Calculated properties

## orthorhombic NbTaAsP (space group Imm2), (010) surface plane, 6.8 Å film
DFT (PBEsol) results
nearest-neighbor distance averaged over all atoms: 2.499 Å
slab thickness between the outermost nuclei: 5.582 Å
min. internuclear distance: 2.454 Å

## rock-salt PbSe (space group Fm-3m), Bi substituting for Pb, 12.5% Bi
DFT (PBE) results
a-axis lattice constant: 6.208 Å
⟨d⟩ from the doped site to its 6 NNs: 3.049 Å
change in average atomic volume: -0.243 %

## LiNiO2 (space group I41/amd), Mg substituting for Li, 1 in 8
DFT (PBE) results
average DOS within approximately ±0.4 eV of the Fermi level: 0.373 states/eV per atom

## rock salt scandium(III) nitride, (001) surface plane, 11.3 Å film
DFT (PBE) results
electron affinity: 3.52 eV

## C14 YMg2, (10-10) surface plane, 10.4 Å film
r2SCAN meta-GGA results
calculated energy band gap: 0.00 eV

## trigonal SiGe (space group P3m1), (11-20) surface plane, 3.9 Å film, hydrogen-capped
DFT (PBE) results
calculated energy band gap: 2.14 eV
experimental value: Si0.5Ge0.5 (alloy, amorphous): optical gap = 1.45 eV (film, hydrogenated a-Si,Ge:H, about 50 at.% Ge, glow discharge, Tauc plot)

## chalcopyrite silver aluminum ditelluride
r2SCAN meta-GGA results
density ρ: 5.277 g/cm³
nearest-neighbor distance averaged over all atoms: 2.675 Å
a-axis lattice constant: 6.370 Å
lattice parameter c: 12.10 Å
mean nearest-neighbour (NN) distance of aluminum for a coordination number of 4: 2.634 Å
experimental value: a = 6.29, c = 11.83 Å (chalcopyrite)

## trigonal GeSi3 (space group P3m1)
DFT (PBEsol) results
Hill shear modulus: 58.77 GPa
VRH Young's modulus: 144.1 GPa
elastic stiffness coefficient c11: 176.7 GPa
elastic stiffness coefficient c12: 49.66 GPa
elastic stiffness coefficient c13: 33.90 GPa
elastic stiffness coefficient c33: 201.1 GPa

## monoclinic Zn3Cd2MgO6 (space group Cm), point defect In_Cd (site 2 of 2), 1 in 6
SevenNet-0 (machine-learned potential) results
ΔE_sub: -0.78 eV

## orthorhombic Zn3MgF8 (space group Immm)
DFT (PBEsol) results
total (electronic + ionic) dielectric constant: 7.4

## monoclinic V2NaO4 (space group P2/m)
PBEsol+U results
maximum local spin moment: 1.474 Bohr magnetons

## Al5InP4As2 (space group Cm)
DFT (PBE) results
hole effective mass (harmonic mean over directions): 0.347 mₑ
energy of mixing ΔE_mix (reference states: In3P2As and Al3P2As, both in space group Cm): 16.42 meV atom⁻¹

## trigonal GaIn5N3As3 (space group P31m), point defect P_As (next to 1 Ga and 3 In), 1 in 9
DFT-LDA results
a-axis lattice constant: 6.498 Å
lattice parameter c: 6.468 Å
⟨d⟩ from the doped site to its 4 NNs: 2.431 Å
change in average atomic volume: -0.571 %

## Ba3Sr3GaBiO2 (space group P-4m2)
r2SCAN meta-GGA results
calculated energy band gap: 0.00 eV

## GeTiO3, atomically thin sheet
DFT (PBE) results
electron affinity: 3.89 eV

## Cu2HgZn (space group Pmmm), (110) surface, 8.6 Å film
PET-MAD-S 1.6 (machine-learned potential) results
surface energy σ: 0.94 J/m²

## trigonal Al2GaSb3 (space group P3m1), (11-20) surface plane, 8.8 Å film
DFT (PBE) results
ionization potential (IP): 4.75 eV

## SnGe3S5Se3 (space group Cm)
SevenNet-l3i5 (machine-learned potential) results
bulk modulus: 37 GPa

## HfVSe4 (space group P2/m), sheet, 2 layers
DFT (PBEsol) results
average DOS within approximately ±0.2 eV of the Fermi level: 0.466 states/eV per atom
spin polarisation in the vicinity of the Fermi level: 73.51 %
maximum local spin moment: 1.142 Bohr magnetons

## orthorhombic PdZn4Ca (space group Cmmm)
DFT (PBE) results
calculated energy band gap: 0.00 eV

## orthorhombic SnHfO4 (space group Cmmm), (010) surface plane, 10.2 Å film
DFT (PBE) results
ionization potential (IP): 7.02 eV

## monoclinic Os4Cs2O11N (space group C2), middle pair
r2SCAN+SOC results
remark: doubtful: it includes the strain energy of another functional's geometry
E_int of the pair (< 0 for attraction): 0.064 eV

## TiHf3NbC5 (space group Cm)
SCAN results
average DOS within approximately ±0.4 eV of the Fermi level: 0.202 states/eV per atom

## hexagonal GaInSe2 (space group P-6m2), point defect Pb_In, 1 in 8
r2SCAN+D3(BJ) results
remark: doubtful: it includes the strain energy of another functional's geometry
ΔE_sub: 1.60 eV

## trigonal Si2CGe (space group P3m1), (11-20) surface plane, 3.5 Å film
DFT (PBE) results
surface energy σ: 0.30 J/m²

## cubic RuGe2 (space group Fm-3m)
DFT-LDA results
average DOS within approximately ±0.2 eV of the Fermi level: 0.802 states/eV per atom
average Fermi velocity: 4.569 10⁵ m/s

## monoclinic TeSeO6 (space group C2), atomically thin sheet, 1 layer
DFT-LDA results
electron affinity: 6.66 eV

## orthorhombic Ta3CN2 (space group Amm2), (010) surface plane, 4.6 Å film
RPBE results
WF: 3.91 eV

## trigonal TiZrHfN3 (space group P3m1), point defect Sc_Zr, 1 in 4
PET-OMat-S (machine-learned potential) results
ΔE_sub: -0.61 eV

## orthorhombic niobium monophosphide (NbP) (space group Imm2), point defect Si_P (site 1 of 2), under +0.75% of biaxial strain in the (100) plane, 1 in 18
DFT (PBEsol) results
calculated ε(lowest unoccupied) − ε(highest occupied): 0.000 eV

## orthorhombic Ti2ZrN3 (space group Immm), (010) surface plane, 6.6 Å film
DFT (PBE) results
WF: 2.67 eV

## Th2SiGe (space group Pmc21), (010) surface, 11.7 Å film
DFT (PBEsol) results
average DOS within approximately ±0.2 eV of the Fermi level: 0.908 states/eV per atom